First-principles data

Compound  Space group  Case  Functional  Remark  Result
SbAlNP  P2221  -  PET-OMAD-S (machine-learned potential)  -  enthalpy of formation -0.12 eV atom⁻¹
Co6ZnGaPb4  No. 191  -  AM05  -  calculated E_g 0.00 eV
InGaS2Se  Cm  -  HLE17  -  m_e* 0.29 m₀
Ti2MoSi  No. 40  -  PET-MAD-S 1.6 (machine-learned potential)  without LO-TO splitting  highest optical phonon frequency at Γ 329 1/cm
Bi2Sb4As3Se3  No. 2  -  HSE06  -  enthalpy of formation 0.02 eV atom⁻¹
ScSbO4  No. 13  -  r²SCAN  without LO-TO splitting  highest optical phonon frequency at Γ 762 1/cm
ZrTiGeSi3  No. 5  -  PBEsol  -  near-Fermi-level density of states (DOS, window half-width ≈ 0.4 eV) 0.358 states/eV per atom; maximum phonon frequency at Γ (simulation cell) 399.0 1/cm
W2Rh2CuAl3  No. 99  cell parameters taken from W2Ag2CuAl3  HSE12s+SOC  -  near-Fermi-level density of states (DOS, window half-width ≈ 0.2 eV) 0.408 states/eV per atom
BaCaH2N2  No. 109  -  r²SCAN  doubtful  harmonic mean of the directional hole effective masses 0.900 m₀
In4GaNSb4  R3m  -  r²SCAN  -  theoretical density 5.742 g/cm3; average nearest-neighbour interatomic distance 2.581 angstrom; lattice parameter a 4.363 angstrom; cell length c 54.22 angstrom; mean N-site bond distance (CN = 4) 2.452 angstrom
B2PSb  R3m  +2% uniaxial strain along [11-20]  LDA  doubtful: the gap is so narrow that the bands may be crossed or inverted  calculated E_g 0.10 eV
LaScO2S  No. 99  -  r²SCAN  -  cell volume per atom 18.4 Å³ per atom